DFT results

## rhombohedral Mg2AlBiO6 (space group R3)
vdW-DF2 results
electron effective mass: 0.42 m_e

## Cs2NaP (space group P63/mmc), on the lattice of Rb2NaP
r2SCAN meta-GGA results
elastic constant C33: 41.39 GPa
elastic constant C44: 14.93 GPa
Poisson's ratio (Hill average): 0.302
longitudinal speed of sound in a polycrystal: 3.266 km/s
transverse speed of sound in a polycrystal: 1.740 km/s
elastic Debye temperature: 178.8 K

## tetragonal KBe4As3 (space group P4/mmm)
SCAN results
remark: doubtful: it includes the strain energy of another functional's geometry
formation energy: -0.35 eV/atom

## monoclinic Co2Ni2AgAl5 (space group P2/m), in the Co2Ni2CuAl5 lattice
r2SCAN meta-GGA results
remark: doubtful
spin polarisation near the Fermi level: -14.56 %

## orthorhombic C4H12Si (space group Pnma)
PET-OMat-S+D3(BJ) (machine-learned potential) results
volume: 9.2 Å³/atom

## rhombohedral PbOsF6 (space group R-3)
HSE06 hybrid DFT results
remark: doubtful: the run may have ended in a false, metastable or unconverged electronic or spin state
lowest optical phonon at the zone centre (negative if imaginary): -632.6 cm⁻¹

## orthorhombic BaScAuTe3 (space group Cmcm), -1.6% (001) biaxial strain
AK13 results
calculated smallest direct gap: 0.999 eV

## trigonal AgSnGaF6 (space group P3), -0.75% (0001) biaxial strain
HSE06 hybrid DFT results
calculated smallest direct gap: 5.321 eV